Simulation summary

Formula	Space group	Case	Theory	Result	lab value
Ba8Sn4S15	Pca21	based on the r²SCAN-rVV10 crystal structure	HSE	calculated electronic band gap 2.84 eV	band gap 2.31 eV (orthorhombic)
Gd4GaSbS9	Aea2	-	B3LYP	spin moment at the Gd site 6.98 μB	-